Calculated properties

formula; space group; case; functional; remark; result
gas-phase ion-pair dissociation e⁻ + TiF4(PH3) → TiF3(PH3)⁺ + F⁻ + e⁻; -; -; ωB97M-V//ωB97X-D3(BJ); not checked against measurements; thermochemical threshold at 0 K 9.47 eV
elementary step CH2C(O)O* + O* → CHC(O)O* + OH* on Mo(110); -; -; harmonic transition-state theory on RPBE//rev-vdW-DF2; -; "log10(kf/s⁻¹) at 200 °C, per site at unit coverages -3.3; log10(kf/s⁻¹) at 300 °C, per site at unit coverages -0.5; log10(kf/s⁻¹) at 400 °C, per site at unit coverages 1.5; base-10 logarithm of the per-site reverse rate constant in s⁻¹ at 300 °C and unit coverages 7.0"
elementary step Ru(CH3CH(CH2)CH3)Cl(CO)3* → Ru(CH3C(CH2)CH3)Cl(CO)3* + H* over RuAl(100) with Al termination; -; -; harmonic transition-state theory on r2SCAN+rVV10//rev-vdW-DF2; "the same calculation in rev-vdW-DF2 missed its lab check on barriers; the barrier may be too low, as DFT didn't follow the whole path; a much lower path may exist; no saddle was found on the path"; "log10 of the forward rate constant in s⁻¹ at 200 °C -0.6; log10 of the forward rate constant in s⁻¹ at 300 °C 1.8; log10 of the forward rate constant in s⁻¹ at 400 °C 3.4; base-10 logarithm of the per-site reverse rate constant in s⁻¹ at 300 °C and unit coverages 6.5"
gaseous WF4(NEtMe); -; name: (ethylmethylamido)tetrafluorotungsten; ωB97M-V//ωB97X-D3(BJ); not checked against measurements; electron affinity E(optimized neutral) − E(optimized anion) 1.51 eV
rutile germanium oxide; P4_2/mnm; Al at the Ge position, -1 charge state, 1 × 10²⁰ defects per cm³, excluding phonon scattering by free carriers; HSE06 (partly with r2SCAN force constants) + T-matrix and Boltzmann transport; "the same calculation in r2SCAN missed its lab check on dopants that give free carriers; the defect's scattering is probably a little low"; "κL (⊥ c, 300 K) 41.0 W/m·K; lattice thermal conductivity along the c axis at room temperature 64.8 W/m·K"
the reaction 6 Al(CH3CH(CH2)CH3)3(g) + Ru(dmbd)(CO)3(g) → RuAl6(s) + dmbd(g) + 9 CH3CH(CH3)CH3(g) + 9 CH3C(CH2)CH3(g) + 3 CO(g); -; dmbd: 2,3-dimethylbutadiene; ωB97M-V with measured sublimation enthalpies and rev-vdW-DF2's formation energy of the solid; this method missed its lab check; ΔH_rxn(298 K) 0.27 eV
the gas-phase dissociative electron attachment e⁻ + Ta(O)Me3 → TaMe3 + O⁻; -; -; ωB97M-V//ωB97X-D3(BJ); "not checked against measurements; a ground state's spin is unsure; spin-contaminated"; thermochemical threshold at 0 K 7.07 eV
H/Si(111) at a coverage of one H on every top-layer Si atom; -; etch step (*Si)3Si• + CH3F(g) → (*Si)3SiF + CH3(g) (the dangling bond taking F from CH3F), 1.15 nm² surface cell; r2SCAN+rVV10; -; final-state length of the newly formed Si–F bond 1.62 angstrom
reaction Ni(CH2CHCH2)(Cp)* → Ni(Cp)* + CH2CHCH2* on Al/Ni-terminated NiAl(110); -; -; harmonic transition-state theory on rev-vdW-DF2; "this method missed its lab check on barriers; DFT didn't follow the whole path"; "log10 of the forward rate constant in s⁻¹ at 200 °C -0.5; log10 of the forward rate constant in s⁻¹ at 300 °C 1.6; log10 of the forward rate constant in s⁻¹ at 400 °C 3.1; base-10 logarithm of the per-site reverse rate constant in s⁻¹ at 300 °C and unit coverages -9.5; log10 of the reactive sticking coefficient at 300 °C -10.1"
the gas-phase reaction TiBr4 → TiBr3 + Br; -; -; PBE0-D3(BJ); -; "bond dissociation enthalpy at 298 K 302.8 kJ mol⁻¹; ΔS_rxn at 298 K and 1 bar 150 J/(mol K)"
neutral Li atom interacting with a neutral Ba atom in vacuum; -; lowest-energy state found, separate α and β spatial orbitals; scalar-relativistic r2SCAN; spin-contaminated, so the true ground state's may differ; "N↑ − N↓ at 2.6 Å separation 1; N↑ − N↓ at 2.8 Å separation 1; N↑ − N↓ at 3 Å separation 1"
ABC-type thermal ALD of RhAl on Al/Rh-terminated RhAl(110) (A = [RhCl(PF3)2]2, B = AlCl3, C = H2); -; doses: 10 Pa for 2 s then 100 Pa for 10 s then 100 Pa for 10 s, with 5 s purges; a mean-field microkinetic model on rev-vdW-DF2 (worse than guessing on published processes); "this model missed its lab check; growth from the precursor alone may be false; no growth of RhAl; that may be false, as this functional puts deposition too far uphill; not yet steady"; "net number of Al atoms deposited per unit area per cycle at 100 °C 0.00 atoms/nm²; net number of Rh atoms deposited per unit area per cycle at 100 °C 0.040 atoms/nm²"
gaseous SOF3; -; name: trifluorooxosulfur; ωB97M-V//ωB97X-D3(BJ); -; "F 2p character of the added electron's orbital in the geometry-optimised anion 47 %; O 2p character of the added electron's orbital in the geometry-optimised anion 18 %; S 3s character of the added electron's orbital in the geometry-optimised anion 16 %; S 3p character of the added electron's orbital in the geometry-optimised anion 15 %; RMS orbital radius of the additional electron in the relaxed negative ion 1.7 angstrom"
O vacancy occupied by two H atoms in amorphous InGaZnO4 with a cooling rate of 270 K ps⁻¹; -; over 8 sampled electron-trap-capable sites, EC − EF = 0 eV; DD-PBE0; "a learned potential made the glass; not checked against measurements"; "percentage of sites with q = +2 as the lowest-energy charge state 75 %; percentage of sites with q = 0 as the lowest-energy charge state 25 %"
tungsten silicide; I4/mmm; C11b phase, under uniaxial tensile stress along [001]; r2SCAN; "this method missed its lab check; in r2SCAN an instability sets in before the peak"; "theoretical tensile strength, taken at the first true-stress peak 39.2 GPa; theoretical strength as a fraction of the modulus of elasticity E 0.071"
the reaction Rh(acac)(cod)(g) + 63/2 O3(g) → Rh(s) + 11 CO2(g) + 2 CO(g) + 63/2 O2(g) + 19/2 H2O(g); -; acac: acetylacetonate, cod: 1,5-cyclooctadiene; optB88-vdW//rev-vdW-DF2; this method missed its lab check, putting depositions too far uphill; "ΔE_elec of reaction -105.57 eV; ΔrG at 200 °C, pi = 1 bar for every gas -120.51 eV; ΔrG at 300 °C, pi = 1 bar for every gas -123.69 eV; ΔrG at 400 °C, pi = 1 bar for every gas -126.80 eV"
O vacancy in the vicinity of the a-InGaZnO4/a-HfO2 interface; -; 6.3 angstroms inside the InGaZnO4 (amorphous) from interface 1; HISS; "one site in one model; shallow levels aren't counted; a nearby site is lower; a lower state of another sort isn't counted; includes a wider rearrangement of the stack; a lower structure may be missing"; "preferred charge state for a Fermi level at the valence band top of amorphous InGaZnO4 2 e; q(EF = E_CBM), a-InGaZnO4 0.00 e"
OH-covered amorphous SiO2 (4.1 nm⁻²); -; "etch step (*O)2SiF2 + H2O(g) → (*O)SiF2(OH) + *OH (H2O breaking the Si-O back bond; once the site has reacted with 1 HF), initial first coordination shell of one Si: F at 1.57, 1.58 Å and O at 1.59, 1.61 Å, in-plane cell area 1.45 nm²"; HSE06-D3(BJ)//r2SCAN+rVV10; "not checked against measurements; one patch of a glass that a learned potential made; one site of one small amorphous model; the surface is metastable, as it has a lower form"; "E_ads of the reactant prior to reaction (more negative = stronger binding) -0.70 eV; ΔE_rxn (separated reactants → product) -0.11 eV; reaction energy from the separated reactants to the product, at the best site found -0.46 eV"
gaseous SnFBr; -; name: bromofluorotin; binary-encounter-Bethe (BEB) theory on Hartree-Fock orbitals with an ωB97M-V threshold; not checked against measurements; "total ionisation cross section σ_ion for 12 eV electrons 0.444 Å²; total ionisation cross section σ_ion for 15 eV electrons 1.73 Å²; total ionisation cross section σ_ion for 20 eV electrons 3.79 Å²; total ionisation cross section σ_ion for 30 eV electrons 6.38 Å²; total ionisation cross section σ_ion for 50 eV electrons 8.20 Å²; total ionisation cross section σ_ion for 70 eV electrons 8.44 Å²"
a-HfO2 with OH coverage of 6.7 nm⁻²; -; "C atom (bonded to 3 H and N; one of 8 alike) of intact adsorbed Sn(NMe2)4, surface concentration Γ = 0.84 nm⁻²"; r2SCAN ΔSCF on r2SCAN+rVV10 geometries; "not checked against measurements; one small patch, and a learned potential made the glass; at best metastable, as a reacted form is lower; a bond of the surface opens"; "C 1s XPS peak shift in binding energy, referenced to the C site bonded to 3 H and N in the gas-phase TDMASn precursor -0.52 eV; initial-state component of the C 1s chemical shift with respect to C with one N and 3 H neighbours in tetrakis(dimethylamido)tin(IV) vapour 0.20 eV; final-state (screening) part of the C 1s shift (relative to C bonded to 3 H and N in gaseous Sn(NMe2)4) -0.72 eV"
cubic diamond (carbon); -; Co interstitial defect, -1 charge state, 1 × 10²⁰ defects per cm³, excluding phonon scattering by free carriers; PBEsol (partly with r2SCAN force constants) + T-matrix and Boltzmann transport; "the same calculation in r2SCAN missed its lab check on dopants that give free carriers; from a small supercell, whose images affect the defect strongly"; "phonon thermal conductivity at 200 K 591 W/m·K; phonon thermal conductivity at 400 K 337 W/m·K; phonon thermal conductivity at 600 K 307 W/m·K"
Ru(dmpd)2 adsorbed on Ru(10-11); -; dmpd: 2,4-dimethylpentadienyl; rev-vdW-DF2; -; "shortest C-Ru distance (adsorbate C, surface Ru) 2.21 angstrom; shortest H-Ru distance (adsorbate H, surface Ru) 1.99 angstrom; maximum Ru–C bond distance in the adsorbate 2.46 angstrom; maximum C-C bond length within the adsorbate 1.52 angstrom"
a-InGaO (In:Ga = 1:2); -; metal atom (of those within 4 Å) whose 1s level changes most at interstitial H (charge +1); HSE06 on r2SCAN geometries; "such values missed their lab check; a learned potential made the glass; some sites include a lasting rearrangement of the glass"; "average magnitude of C_Q(⁷¹Ga) over 7 such Ga sites 19.1 MHz; smallest magnitude of the ⁷¹Ga quadrupole coupling constant C_Q over 7 sites where the metal is Ga 7.1 MHz; maximum magnitude of C_Q(⁷¹Ga) over 7 such Ga sites 29.6 MHz; standard deviation (1σ) of the magnitude of the ⁷¹Ga quadrupolar coupling constant C_Q over 7 sites where that atom is Ga 8.2 MHz"
gas-phase ligand exchange Ru(Me-amd)2(CO)2 + Al(CH3)3 → Ru(Me-amd)(CH3)(CO)2 + Al(Me-amd)(CH3)2; -; Me-amd: N,N'-dimethylacetamidinate; ωB97X-D3(BJ); -; "Ru–N interatomic distance for the bond that reacts in the first reactant 2.09 angstrom; MBO(Ru–N) for the reacting bond in the first reactant 1.02; Ru partial charge in the first reactant (Hirshfeld scheme) 0.42 e; Al–C interatomic distance for the bond undergoing reaction in the second reactant 1.96 angstrom; Mayer bond order (MBO) of the reactive Al–C bond in the second reactant 1.05; Hirshfeld charge of the aluminum atom in the second reactant 0.59 e"
α-germanium monoselenide; -; C interstitial defect; G0W0 from r2SCAN + r2SCAN+rVV10 relaxation energies; "a charge may not be stable; a lower state may be missing; not converged with the cell's size; not checked against measurements"; (+2/+1) double donor level above the valence band 0.34 eV
AuAl; P2_1/m; 0.2 at.% Al-rich, unit cell with β = 92°; PBEsol + transition-state theory with r2SCAN vibrations; "the same calculation in r2SCAN missed its lab check on diffusion in compounds; a lower path may exist"; "Arrhenius activation energy of the b-axis net-transport diffusion coefficient (not the tracer one) of Al at 300 °C 1.09 eV; log10 D_Al (cm²/s) at 100 °C, ∥ b, net transport, not tracer -20.7; log10 D_Al (cm²/s) at 300 °C, ∥ b, net transport, not tracer -15.9; log10 D_Al (cm²/s) at 400 °C, ∥ b, net transport, not tracer -14.3"
Al on Ti's site in a stack of monoclinic HfO2(010) between TiN(001) electrodes with 7.5 more O per nm²; -; in the electrode's outer plane at interface 1, at a site bonded to 5 N + 1 O, 9.4×10¹³ per cm²; r2SCAN; "one site in one model; only its sign was checked against measurements"; shift in electron barrier height (positive if the EWF increases) 0.01 eV
unsupported 8-cation-layer (110) slab cleaved from ferroelectric o-ZrO2 (Pca21); -; polarization axis c, lattice free to relax in plane, areas based on the as-cleaved geometry, adsorbate-free; r2SCAN+rVV10; not checked against measurements; "cation layer 1 effective coordination number (layers numbered from the surface, mean of top and bottom) 5.2; cation layer 2 effective coordination number (layers numbered from the surface, mean of top and bottom) 6.6; cation layer 3 effective coordination number (layers numbered from the surface, mean of top and bottom) 6.8; cation layer 4 effective coordination number (layers numbered from the surface, mean of top and bottom) 6.8"
O interstitial in amorphous In-Ga-Zn-O (In:Ga:Zn = 1:2:1); -; site that forms a peroxide in charge state 0, with one O bonded to Ga at 1.91 and 2.11 Å and the other to Ga at 1.95 Å and Zn at 2.03 Å; HSE06 (relaxed in HSE06); "a learned potential made the glass; not checked against measurements, and a related check on crystals missed; one site in one model; includes a lasting rearrangement of the glass"; "(0/−1) acceptor level below the conduction band 0.40 eV; (−1/−2) double acceptor level below the conduction band 1.48 eV; (0/−2) transition level above the valence band 1.80 eV; (0/−1) acceptor level above the valence band 2.33 eV; (−1/−2) double acceptor level above the valence band 1.26 eV"
clean tungsten (110) surface; -; "reaction Mo(PhEt)2 → C16H19Mo* + H* (by C-H scission; Mo(PhEt)2 = bis(ethylbenzene)molybdenum) at a full inhibitor layer of (dimethylamino)trimethylsilane (bound by SiMe3(NMe2) → SiC5H14N* + ½ H2; 2.0 per nm²), 1.48 nm² supercell"; optB88-vdW//r2SCAN+rVV10; "not checked against measurements; a structure isn't fully relaxed; an unconfirmed saddle; other bonds change too; the inhibitors move aside, over an unknown barrier"; "transition-state level, with the zero of energy at the separated reactants 1.19 eV; change in transition-state energy on inhibition, inhibited minus uninhibited, most favourable site on each surface 4.07 eV"
gaseous InH2(OH); -; name: dihydrido(hydroxo)indium; PBE0-D3(BJ)//ωB97X-D3(BJ); not checked against measurements; "VIE 10.48 eV; adiabatic IE 9.66 eV; electron affinity E(optimized neutral) − E(optimized anion) 0.61 eV; vertical detachment energy of the anion 1.39 eV"
gas-phase reaction MoOF4 + Si(OH)(OSiH3)3 → MoO(OSi(OSiH3)3)F3 + HF; -; "second reactant: a molecular model of a lone silanol; surface modeled: silica"; ωB97M-V//ωB97X-D3(BJ); not checked against measurements; singlet TS enthalpy relative to isolated reactants (T = 298 K) 6.7 kJ mol⁻¹